Computed values

CuLiClBr (space group Pm), 2 + 2 superlattice by PBEsol -> mean nearest-neighbour (NN) distance of copper for a coordination number of 4 2.371 Å, mean nearest-neighbour (NN) distance of lithium for a coordination number of 4 2.414 Å